Simulation summary

Ta2BiCsO7 in Amm2 | r²SCAN | ion-clamped dielectric constant (r²SCAN) 4.16
HgRbCl3 in P4/mmm | r²SCAN | ion-clamped dielectric constant (r²SCAN) 3.50
AuRb3C4 in R-3m | r²SCAN | ion-clamped dielectric constant (r²SCAN) 2.91
Cs2Al2O9As2 in P-1 | r²SCAN | ion-clamped dielectric constant (r²SCAN) 2.53
LaKO2 in R-3m | r²SCAN | ion-clamped dielectric constant (r²SCAN) 3.48
SrNaAs in P-62m | r²SCAN | ion-clamped dielectric constant (r²SCAN) 7.28
lithium rhenate(VII) in I-4 | r²SCAN | ion-clamped dielectric constant (r²SCAN) 2.08
Hf4Ta2O13 in P-1 | r²SCAN | ion-clamped dielectric constant (r²SCAN) 5.13
Hf4SrO9 in I-4 | r²SCAN | ion-clamped dielectric constant (r²SCAN) 4.36
CdMgK2Br6 in P21/m | r²SCAN | ion-clamped dielectric constant (r²SCAN) 3.19
AuAgRb2C4 in I4/mmm | r²SCAN | ion-clamped dielectric constant (r²SCAN) 3.40
TcMoTaTe6 in P1 | r²SCAN | ion-clamped dielectric constant (r²SCAN) 16.50
AgKC2O5 in P1 | r²SCAN | ion-clamped dielectric constant (r²SCAN) 2.66
kyawthuite (bismuth antimonate) | r²SCAN | ion-clamped dielectric constant (r²SCAN) 4.89
TiGe2O6 in Pbcn | r²SCAN | ion-clamped dielectric constant (r²SCAN) 5.03
Hf7Ca2O16 in R-3 | r²SCAN | ion-clamped dielectric constant (r²SCAN) 4.24